Calculated properties

melt-quenched amorphous Y0.64Hf0.36O1.68 by r2SCAN+rVV10 (remark: a learned potential made the glass) => harmonic lattice specific heat CV at 500 K 0.411 J g⁻¹ K⁻¹, harmonic lattice specific heat CV at 600 K 0.423 J g⁻¹ K⁻¹
melt-quenched amorphous Nb0.5Hf0.25La0.25O2.125 by r2SCAN+rVV10 (remark: a learned potential made the glass) => harmonic lattice specific heat CV at 100 K 0.163 J g⁻¹ K⁻¹, harmonic lattice specific heat CV at 150 K 0.240 J g⁻¹ K⁻¹, harmonic lattice specific heat CV at 200 K 0.298 J g⁻¹ K⁻¹, harmonic lattice specific heat CV at 250 K 0.341 J g⁻¹ K⁻¹, harmonic lattice specific heat CV at 300 K 0.372 J g⁻¹ K⁻¹, harmonic lattice specific heat CV at 400 K 0.413 J g⁻¹ K⁻¹
melt-quenched amorphous Zn0.58Ga0.24Mg0.18O1.12 by r2SCAN+rVV10 (remark: a learned potential made the glass) => harmonic lattice specific heat CV at 100 K 0.237 J g⁻¹ K⁻¹, harmonic lattice specific heat CV at 150 K 0.346 J g⁻¹ K⁻¹, harmonic lattice specific heat CV at 200 K 0.430 J g⁻¹ K⁻¹, harmonic lattice specific heat CV at 250 K 0.491 J g⁻¹ K⁻¹, harmonic lattice specific heat CV at 300 K 0.536 J g⁻¹ K⁻¹, harmonic lattice specific heat CV at 400 K 0.591 J g⁻¹ K⁻¹
melt-quenched amorphous Ge8S68Sb24 by r2SCAN+rVV10 (remark: a learned potential made the glass) => harmonic lattice specific heat CV at 100 K 0.251 J g⁻¹ K⁻¹, harmonic lattice specific heat CV at 150 K 0.319 J g⁻¹ K⁻¹, harmonic lattice specific heat CV at 200 K 0.359 J g⁻¹ K⁻¹, harmonic lattice specific heat CV at 250 K 0.383 J g⁻¹ K⁻¹, harmonic lattice specific heat CV at 300 K 0.398 J g⁻¹ K⁻¹, harmonic lattice specific heat CV at 400 K 0.415 J g⁻¹ K⁻¹
melt-quenched amorphous Zn0.64Sn0.31In0.05O1.335 by r2SCAN+rVV10 (remark: a learned potential made the glass) => harmonic lattice specific heat CV at 100 K 0.199 J g⁻¹ K⁻¹, harmonic lattice specific heat CV at 150 K 0.286 J g⁻¹ K⁻¹, harmonic lattice specific heat CV at 200 K 0.352 J g⁻¹ K⁻¹, harmonic lattice specific heat CV at 250 K 0.400 J g⁻¹ K⁻¹, harmonic lattice specific heat CV at 300 K 0.434 J g⁻¹ K⁻¹, harmonic lattice specific heat CV at 400 K 0.477 J g⁻¹ K⁻¹
melt-quenched amorphous B0.52H0.23N0.15Si0.1 (density 2.345 g/cm³) by r2SCAN+rVV10 (remark: a learned potential made the glass) => harmonic lattice specific heat CV at 100 K 0.181 J g⁻¹ K⁻¹, harmonic lattice specific heat CV at 150 K 0.378 J g⁻¹ K⁻¹, harmonic lattice specific heat CV at 200 K 0.593 J g⁻¹ K⁻¹, harmonic lattice specific heat CV at 250 K 0.804 J g⁻¹ K⁻¹, harmonic lattice specific heat CV at 300 K 0.996 J g⁻¹ K⁻¹, harmonic lattice specific heat CV at 400 K 1.31 J g⁻¹ K⁻¹
melt-quenched amorphous Ga5In8Te87 by r2SCAN+rVV10 (remark: a learned potential made the glass) => harmonic lattice specific heat CV at 100 K 0.170 J g⁻¹ K⁻¹, harmonic lattice specific heat CV at 150 K 0.186 J g⁻¹ K⁻¹, harmonic lattice specific heat CV at 200 K 0.192 J g⁻¹ K⁻¹, harmonic lattice specific heat CV at 250 K 0.196 J g⁻¹ K⁻¹, harmonic lattice specific heat CV at 300 K 0.197 J g⁻¹ K⁻¹, harmonic lattice specific heat CV at 400 K 0.199 J g⁻¹ K⁻¹
a-Mo6Si29Ti20Zr45 by r2SCAN (remark: a learned potential made the glass) => harmonic lattice specific heat CV at 500 K 0.374 J g⁻¹ K⁻¹, harmonic lattice specific heat CV at 600 K 0.378 J g⁻¹ K⁻¹
melt-quenched amorphous La0.35Al0.33Hf0.32O1.66 by r2SCAN+rVV10 (remark: a learned potential made the glass) => harmonic lattice specific heat CV at 500 K 0.419 J g⁻¹ K⁻¹, harmonic lattice specific heat CV at 600 K 0.433 J g⁻¹ K⁻¹
melt-quenched amorphous N21Ni30W49 by r2SCAN (remark: a learned potential made the glass) => harmonic lattice specific heat CV at 500 K 0.213 J g⁻¹ K⁻¹, harmonic lattice specific heat CV at 600 K 0.216 J g⁻¹ K⁻¹
a-Cu23Mo58Zr19 by r2SCAN (remark: a learned potential made the glass) => harmonic lattice specific heat CV at 100 K 0.187 J g⁻¹ K⁻¹, harmonic lattice specific heat CV at 150 K 0.232 J g⁻¹ K⁻¹, harmonic lattice specific heat CV at 200 K 0.253 J g⁻¹ K⁻¹, harmonic lattice specific heat CV at 250 K 0.264 J g⁻¹ K⁻¹, harmonic lattice specific heat CV at 300 K 0.270 J g⁻¹ K⁻¹, harmonic lattice specific heat CV at 400 K 0.276 J g⁻¹ K⁻¹
a-B29Co38Ni33 by r2SCAN (remark: a learned potential made the glass) => harmonic lattice specific heat CV at 500 K 0.518 J g⁻¹ K⁻¹, harmonic lattice specific heat CV at 600 K 0.529 J g⁻¹ K⁻¹